| Crystal | Symmetry | Case | Theory | Valence band maximum below the vacuum level [eV] |
|---|---|---|---|---|
| NdSeF | #129 | (100) face, 6.0 Å thick layer | PBEsol | 4.8 |
| LiSnAs | #166 | (10-11) face, 14.4 Å thick layer | HSE03 | 3.8 |
| Hf4TiSSe9 | #8 | two-dimensional crystal, 2 layers thick | r2SCAN+rVV10 | 5.8 |
| Pd2GeO6 | #12 | two-dimensional crystal, 3 layers thick | HSEsol | 9.3 |
| Ga4NP2Sb | #156 | (11-20) face, 3.8 Å thick layer | SOGGA | 5.4 |
| A-type Y2O3 | - | (10-11) face, 5.5 Å thick layer | r2SCAN+D3(BJ) | 3.0 |
| Ga2BAs3 | #119 | (100) face, 3.8 Å thick layer | HSE06 | 5.3 |
| Rb2AgAuH6 | I4/mmm | (100) surface, 5.8 Å film | LDA | 5.1 |